Simulation summary

compound  system  functional  remark  result
dissociation of adsorbed N₂H₄ into 2 adsorbed NH₂ on Mo(110) at an O precoverage of 8.0 nm⁻²  1.12 nm² cell  r2SCAN+rVV10//rev-vdW-DF2  not checked against measurements  reaction energy with each species adsorbed separately -2.41 eV
amorphous In-Ga-Zn oxide (In:Ga:Zn = 3:1:2)  O atom (bonded to 2 In, 1 Ga and 1 Zn; 3.38 Å from the defect) at interstitial H (charge -1; as H on metal; nearest metals Ga at 1.8 Å, In at 1.8 Å, Zn at 2.9 Å, In at 3.0 Å and In at 3.3 Å)  HSE06 on r2SCAN geometries  such values missed their lab check; a learned potential made the glass; usually not the lowest form at this charge  ¹⁷O NMR quadrupolar coupling parameter C_Q 3.24 MHz